Simulation summary

HSE06 gives F on N's site next to Mn on Ga's site in wurtzite GaN (P63mc) (charge -1, spin 5/2, about C1 symmetry, nucleus: Ga with 4 N at 1.91 to 1.97 Å, 3.15 Å from the atom with the most spin) (remark: the isotropic part lacks core polarization) a principal value of A(⁶⁹Ga) closest to zero of 7.59 MHz, a gallium-69 hyperfine parameter along the principal axis of second-strongest coupling of 8.47 MHz and a ⁶⁹Ga principal hyperfine coupling constant (largest in magnitude) of 9.91 MHz.
HSE06 gives the Be_Ga–Li_Ga complex in β-gallium oxide (No. 12) (charge 0, spin 1/2, on the Ga site with 4 O at a mean 1.84 Å and the Ga site with 4 O at a mean 1.84 Å, about C1 symmetry, nucleus: Ga with 4 O at 1.82 to 1.87 Å, 1.87 Å from the atom with the most spin) (remark: the isotropic part lacks core polarization) a principal value of A(⁶⁹Ga) closest to zero of -71.7 MHz, a gallium-69 hyperfine parameter along the principal axis of second-strongest coupling of -74.5 MHz and a ⁶⁹Ga principal hyperfine coupling constant (largest in magnitude) of -75.9 MHz.
HSE06 predicts that the Be_Ga–V_As complex in cubic gallium arsenide (charge +1, spin 1/2, about Cs symmetry, nucleus: Ga with 4 As at 2.45 to 2.48 Å, 4.04 Å from the atom with the most spin, mean of 2 alike) (remark: this charge is never the stable one; the isotropic part lacks core polarization) has a principal value of A(⁶⁹Ga) closest to zero of 55.4 MHz, a gallium-69 hyperfine parameter along the principal axis of second-strongest coupling of 56.5 MHz and a ⁶⁹Ga principal hyperfine coupling constant (largest in magnitude) of 69.0 MHz.
HSE06 gives the Cd_Ga–V_P complex in 3C-gallium phosphide (charge +1, spin 1/2, about Cs symmetry, nucleus: Ga with 4 P at 2.36 to 2.39 Å, 3.68 Å from the atom with the most spin, mean of 2 alike, the higher in isotropic coupling's size of 2 such) (remark: this charge is never the stable one; the isotropic part lacks core polarization) a principal value of A(⁶⁹Ga) closest to zero of 24.9 MHz, a gallium-69 hyperfine parameter along the principal axis of second-strongest coupling of 25.5 MHz and a ⁶⁹Ga principal hyperfine coupling constant (largest in magnitude) of 30.8 MHz.